| Compound | Symmetry | Case | Theory | Theoretical bandgap [eV] | expt. |
|---|---|---|---|---|---|
| sodium scandium aluminum fluoride (Na3ScAl2F12) | C2, no. 5 | - | DFT-r2SCAN | 6.79 | - |
| Ba3PI3 | Pm-3m, no. 221 | - | DD-RSH-CAM with spin-orbit coupling | 1.84 | - |
| Mg3SiO | Pm-3m, no. 221 | - | DFT-HSE06 | 0.00 | - |
| KGeAs | R3m, no. 160 | - | DFT-HSE06 | 0.97 | - |
| RbAl(SO3)(OH)2 | Ama2, no. 40 | - | DFT-r2SCAN | 5.47 | - |
| 1T-ZrSe2 | P-3m1, no. 164 | - | DFT-HSE06 | 0.96 | band gap = 1.1 eV (1T) |
| Th7O12Se2 | P-6, no. 174 | non-spin-polarized | DFT-HSE06 | 2.97 | - |
| Ra2P2S6 | P-1, no. 2 | - | r²SCAN+rVV10 | 3.02 | - |
| Lu2ZnS4 | Fd-3m | - | DFT-HSE06 | 1.72 | Lu2ZnS4 (olivine type, Pnma): band gap = 3.7 eV |
| lanthanum palladium oxide (La2Pd2O5) | P42/m, no. 84 | - | DD-r²SCANH with spin-orbit coupling | 2.86 | - |
| rhombohedral Sb2Te3 | R-3m | - | DFT-HSE06 | 0.26 | band gap = 0.3 eV (rhombohedral) |
| LiGe2Br5 | C2/c, no. 15 | - | r²SCAN+rVV10 | 2.52 | - |